Calculated properties

PET-OMat-S (machine-learned potential) predicts that orthorhombic Ti2Sb2TeSe (Imm2) (pressurized to 1.5 GPa) has an atomic volume of 21.9 Å³/atom.
DFT-r2SCAN gives CrCo2PdN (P4/mmm) (+0.8% uniaxial strain along [001]) an atomic volume of 11.4 Å³/atom.
PET-MAD-S 1.6+D3(BJ) (machine-learned potential) predicts that ScInBr6 (Fm-3m) has an atomic volume of 37.1 Å³/atom.
DFT-r2SCAN predicts that orthorhombic AlIn7Sb8 (Pmm2) (remark: doubtful: the cell's symmetry or starting geometry may have kept it from a lower structure) has an atomic volume of 27.5 Å³/atom.
DFT-PBEsol predicts that FeCo3Al2 (P4/mmm) (+0.5% uniaxial strain along [001]) has an atomic volume of 11.2 Å³/atom.
MACE-MPA-0 (machine-learned potential) gives ZnSnBi2 (Pmmn) (+2% uniaxial strain along [001]) an atomic volume of 28.3 Å³/atom.
rVV10 predicts that monoclinic Mo3Se2S2Te2 (Cm) has an atomic volume of 22.0 Å³/atom.
DFT-PBEsol predicts that trigonal MoRu2VN4 (P3m1) has an atomic volume of 9.4 Å³/atom.
HSE12s gives ScPt3Ge (P4mm) an atomic volume of 18.0 Å³/atom.
DFT-PBEsol predicts that monoclinic In4ScY3O12 (Pm) has an atomic volume of 12.6 Å³/atom.
DFT-r2SCAN predicts that tetragonal Ga3Ni2Mn (P4/mmm) (remark: not the ground state) has an atomic volume of 12.6 Å³/atom.
rev-vdW-DF2 gives orthorhombic carbon monoxide (Pnma) an atomic volume of 20.9 Å³/atom.